According to r2SCAN+rVV10, Pb3GeO5 (space group P21, No. 4) has a D_calc of 8.63 g/cm3, a signed distance to the hull of all other phases (positive above) of -6 meV per atom and an E_coh of 4.58 eV per atom. At the r²SCAN level, Ni47Ge16P (space group I4/mmm) shows a shear modulus of 91 GPa and an E of 238 GPa. At the r2SCAN+rVV10 level, Tl3TaSe2S2 (space group Fmm2) shows a cell volume per atom of 29.4 Å³ per atom. At the r2SCAN+rVV10 level, CaBi2Ta2O9 (space group Cmc21) shows a theoretical band gap Eg of 3.41 eV. According to r²SCAN, Sr2Ni (space group Pnma, No. 62) has an average formation energy E_f for a vacancy set of 1.30 eV. At the r2SCAN+rVV10 level, potassium trithioantimonate(III) (space group P213, No. 198) shows a net spin moment of 0.00 Bohr magnetons per atom. At the r²SCAN level, ordered Hf0.5Ti0.5Ru (space group Fm-3m, No. 225) shows a bulk elastic modulus of 217 GPa. At the r²SCAN level, YZr4Ru5 (space group P4/mmm, No. 123) shows an enthalpy of formation of -0.66 eV per atom. At the G0W0 with spin-orbit coupling level, Sn2O3 (space group P21/c) shows a theoretical band gap Eg of 3.23 eV. According to DD-r2SCANH with spin-orbit coupling, Na3Ga3Te2O12 (space group Ia-3d, No. 230) has a DD-r2SCANH minimum direct gap minus fundamental gap of 0.00 eV. According to HSEsol, SrCa2Sb2 (space group P-3m1, No. 164) has a net spin moment of 0.00 Bohr magnetons per atom. At the PBEsol level, indium monoantimonide shows a bulk elastic modulus of 43 GPa. Experiment gives InSb (F-43m) a bulk modulus of 45.6 GPa (zincblende, ultrasonic). At the r2SCAN+rVV10 level, zinc-blende aluminum monophosphide shows a bulk elastic modulus of 92 GPa. In the lab, it shows a bulk modulus of 95 GPa. At the the RPA on formation and cohesion (on r2SCAN's orbitals) level, SnAsTe3 (space group R3m, No. 160) shows a RPA atomization energy per atom of 2.63 eV per atom. At the r²SCAN level, Gd2Ni3 (space group Cmce, No. 64) shows a cell volume per atom of 17.5 Å³ per atom. According to r²SCAN, Mg2HgSe3 (space group Cmc21, No. 36) has a net spin moment of 0.00 Bohr magnetons per atom. At the r²SCAN level, YScZr8N10 (space group P4/m, No. 83) shows a D_calc of 6.83 g/cm3, a signed distance to the hull of all other phases (positive above) of 21 meV per atom, an E_coh of 7.04 eV per atom and a density of states at the Fermi level of 0.29 per eV per atom. According to r²SCAN, Dy2Fe14Al3 (space group R-3m, No. 166) has an enthalpy of formation of -0.06 eV per atom. According to r²SCAN, BiPd2Te3 (space group P21) has a cell volume per atom of 25.0 Å³ per atom. At the r²SCAN level, Ti18Si36N (space group Amm2, No. 38) (spin-restricted) shows an enthalpy of formation of -0.50 eV per atom. At the r2SCAN+rVV10 level, Sc5Sb3 (space group Pnma, No. 62) (remark: the magnetic order is undecided) shows a maximum local moment m_max of 0.20 Bohr magnetons, a saturation magnetic polarisation Js of 0.00 T, a magnitude of the spin polarization at the Fermi level of 0.00 % and a ferromagnetic stabilization energy relative to the lowest competing magnetic order of -2 meV per magnetic atom. According to HSE06, BiCu4Rh3(SO4)8 (space group C2/m, No. 12) has a cell volume per atom of 13.9 Å³ per atom. According to r²SCAN, TlCu3Se3 (space group R-3) has a net spin moment of 0.00 Bohr magnetons per atom. At the r²SCAN level, Zr5ZnSn3 (space group P63/mcm, No. 193) shows a shear modulus of 75 GPa and an E of 184 GPa.